Calculated properties

C2 N3 Sc8 [C2/m]
functional: DFT-r2SCAN
bulk modulus B0: 124 GPa

YSn2 [Cmcm], (130) surface
functional: DFT-r2SCAN
surface energy: 0.89 J m⁻²

Ca2Nb2O7 [P-1], temperature: 300
functional: DFT-HSE06
phonon thermal conductivity in the direction of highest conductivity at 300 K from HSE06 Boltzmann transport calculations: 3.44 W/m-K
isotopically pure mean κL at 300 K (HSE06, BTE): 2.50 W/m-K
relative contribution of four-phonon processes to the scattering of heat-carrying modes at 300 K, from the Boltzmann transport equation with HSE06: 10.6 %
phonon mean-free-path at a normalised accumulated thermal conductivity of 0.5 at 300 K (Peierls–Boltzmann equation, HSE06): 14.5 nm
300 K lattice thermal conductivity (LTC) along a from the Peierls–Boltzmann equation using HSE06: 2.52 W/m-K
bb component of the lattice thermal conductivity tensor at 300 K (BTE with HSE06 force constants): 3.26 W/m-K

O6 Rh1 Sr4 [R-3c]
functional: DFT-r2SCAN
heat of formation: -2.52 eV atom⁻¹

Ag2 As1 Rb1 S4 [I-42m]
functional: DFT-HSE06
calculated Eg (direct): 2.09 eV

Ba3 Mo2 O7 [I4/mmm]
functional: DFT-r2SCAN
heat of formation: -2.69 eV atom⁻¹

Sr4Cu2O7 [P21/c]
functional: AMSET without the carriers' screening of phonons (r2SCAN's bands fitted to HSE06's, with spin-orbit coupling)
relative contribution of polar optical phonons to electron scattering in the pure crystal at 900 K: 98 %
thermoelectric power factor (PF) anisotropy ratio, best/worst axis, with electron doping optimised for the best axis (AMSET, T = 900 K): 2.7
peak n-type thermoelectric power factor S²σ at 900 K along the most favorable axis, from AMSET: 0.9 μW/(cm K²)
electrical conductivity at an electron concentration of 10¹⁹ cm⁻³ and 900 K (AMSET): 0.00 S/cm
electron mobility at n = 10¹⁹ cm⁻³ and 900 K (AMSET): 0.0 cm²/(V s)

Al1 Fe1 Pu1 [C2/m]
functional: r2SCAN, with independent particles
Im(ñ) of the film at 365 nm: 2.68
refractive index n of the film at 365 nm: 2.39